DFT results

Pca2₁ HfO2 with 6.25% Lu on cation sites, compensated by vacancies on 1.56% of O sites, (111) film, -2% biaxial strain, one Hf30Lu2O63 SQS by r²SCAN+rVV10 → mean net Bader charge of Lu 2.20 e, mean net Bader charge of Hf 2.72 e, mean net Bader charge of O -1.37 e